BiSc<sub>4</sub>Te<sub>2</sub>Se (space group P2/m), neutral Bi<sub>Sc</sub> (next to 2 Bi, 1 Se and 3 Te), 32-atom simulation cell
functional: HSE06 hybrid DFT
N(E) within ~0.4 eV of E<sub>F</sub>: 0.397 states/eV per atom

TlCl (thallium chloride) (space group Fm-3m), (001) slab, 19.0 Å thick film
functional: LAK
electron affinity (EA): 2.6 eV